When an O atom (bonded to 2 Ga and 1 Zn; 3.43 Å from the defect) at an O vacancy (charge +2; the missing O was bonded to 2 In and 2 Ga; nearest metals In at 2.3 Å, Ga at 2.5 Å, In at 2.6 Å, Ga at 3.0 Å and Ga at 3.3 Å) in a-InGaZnO₄ at a low density of 5.53 g/cm³ is calculated with HSE06 on r2SCAN geometries (remark: such values missed their lab check; a learned potential made the glass), the quadrupole coupling C_Q of ¹⁷O is -5.48 MHz.